DFT results

1. Al₂GaIn₃Sb₆ [P-4m2, tetragonal]: MACE-MPA-0 (machine-learned potential) volume 33 Å³/atom
2. NiHfSi₂ [Pmm2, orthorhombic], P = 20 GPa: PET-MAD-S 1.6 (machine-learned potential) volume 13 Å³/atom